{"formula": "CsFeO4", "sg": "Pnma", "xc": "r2SCAN+U", "density-of-states mass of conduction electrons [mₑ]": 9.8, "electron effective density of states (Nc) at 300 K [cm^-3]": 7.7e+20, "CB1–CB2 separation within the CBM spin channel [eV]": 0.00, "separation between E_c↑ and E_c↓ [eV]": 0.75, "hole effective mass [mₑ]": 15, "hole density-of-states effective mass [mₑ]": 13}
{"formula": "Li2Ni(CO3)2", "sg": "P21/c", "xc": "r2SCAN+U", "density-of-states mass of conduction electrons [mₑ]": 21, "electron effective density of states (Nc) at 300 K [cm^-3]": 2.4e+21, "CB1–CB2 separation within the CBM spin channel [eV]": 0.00, "separation between E_c↑ and E_c↓ [eV]": 1.66, "hole effective mass [mₑ]": 5.9, "hole density-of-states effective mass [mₑ]": 4.3}